Calculated properties

DFT (r2SCAN) run on Al3 Ba3 In8 in C2/m, no. 12 finished: interband ε2 at 0.5 eV = 74, interband ε2 at 0.75 eV = 54, interband ε2 at 1 eV = 40, interband ε2 at 1.25 eV = 31, interband ε2 at 1.5 eV = 30, interband ε2 at 2 eV = 24
DFT (r2SCAN) run on Pu1 S2 in P4/nmm, no. 129 finished: interband ε2 at 0.5 eV = 20, interband ε2 at 0.75 eV = 14, interband ε2 at 1 eV = 12, interband ε2 at 1.25 eV = 9.9, interband ε2 at 1.5 eV = 9.6, interband ε2 at 2 eV = 5.3